DFT results

Sc2InGaO6 [R3, #146], ordering with R3 symmetry, 75% of pairs unlike
functional: PBE
V/N: 11.8 A^3/atom

WSnS4 [P-6m2, #187]
functional: PBE+D3(BJ)
V/N: 19.5 A^3/atom